crystal & symmetry & case & method & remark & result \\
\hline
1T-titanium(IV) selenide & P-3m1, No. 164 & point defect Ge_Se, 1-in-18 replacement & PET-MAD-S 1.6 (machine-learned potential) & doubtful: it includes the strain energy of another functional's geometry & energy of substitution 3.09 eV \\
La3HfBi5 & P63/mcm, No. 193 & point defect Pb_Bi (7-fold site), Pb doping level: 5% & r2SCAN & - & near-Fermi-level density of states (DOS, window half-width ≈ 0.4 eV) 0.314 states/eV per atom \\
FrAg2CuTe2 & C2/m, No. 12 & - & r2SCAN & - & lattice constant a 9.494 Å; unit-cell parameter b 6.125 Å; lattice parameter c 8.014 Å; mass per unit volume 5.399 g/cc; average nearest-neighbor distance ⟨dNN⟩ 2.774 Å; mean separation ⟨d⟩ between tellurium and its 3 closest neighbors 2.608 Å \\
ScCoFeGe2 & I-4m2 & Ni substituting for Fe, 1 in 5 & r2SCAN & - & lattice constant a 3.861 Å; lattice parameter c 9.830 Å; average nearest-neighbor distance at the 4-coordinate dopant site 2.320 Å; relative variation of the volume per atom -0.091 % \\
V3W6Cr2 & - & slab model of the (110) surface, approximately 8 Å thick, indexed in the unit cell of the ordered structure & PBEsol & - & work function 4.65 eV \\
BaAgAsTe3 (110) surface & P21/m, No. 11 & d_slab = 11.6 Å & HSE06 & - & surface energy γ 0.24 J/m² \\
α-quartz germanium oxide & P3121, No. 152 & point defect Zn_Ge, 1-in-9 replacement & HSE06 & - & energy of substitution 6.11 eV \\
Mg2ScCu & P4mm, No. 99 & point defect Zn_Mg (4-fold site), Zn doping level: 25% & LDA & - & near-Fermi-level density of states (DOS, window half-width ≈ 0.4 eV) 0.685 states/eV per atom \\
PtPd12Bi3 & P4/mmm & - & MS0 & - & near-Fermi-level density of states (DOS, window half-width ≈ 0.4 eV) 0.779 states/eV per atom \\
vacancy-ordered double perovskite cesium hexachlorotellurate (111) surface & - & d_slab = 18.1 Å & SCAN & - & CBM depth below vacuum 3.41 eV \\
Pd5Al3 & Pbam, No. 55 & - & vdW-DF3-opt1 & - & near-Fermi-level density of states (DOS, window half-width ≈ 0.4 eV) 0.334 states/eV per atom \\
Ta4CoP (101) surface & P4/mcc, No. 124 & d_slab = 5.7 Å & r2SCAN & - & average nearest-neighbor distance ⟨dNN⟩ 2.481 Å; extent of the slab's atomic coordinates along the surface normal 4.405 Å; smallest interatomic separation 2.348 Å \\
CaPb2O2Cl2 & - & point defect Vac_Cl^× in a sheet, simulation box of 35 atoms & TASK & doubtful & ionization potential (IP) 3.61 eV \\
MnNiZn6 & P4/mmm & neutral Zn vacancy (site 2 of 2), 32-atom cell & PBEsol & - & near-Fermi-level density of states (DOS, window half-width ≈ 0.4 eV) 0.428 states/eV per atom; spin polarization near the Fermi level -12.37 %; net spin magnetic moment per cell 11.31 μ_B; largest local magnetic moment (spin contribution) 2.972 μ_B \\
CsClF2 & R-3m, No. 166 & point defect Vac_F^×, 32 atoms per supercell, pure elements as reference & r2SCAN & - & formation energy E_f 2.18 eV \\
Ti5ZnAl2 & C2/m, No. 12 & point defect Pb_Al, 1-in-8 replacement & PET-OMat-S (machine-learned potential) & - & energy of substitution 1.33 eV \\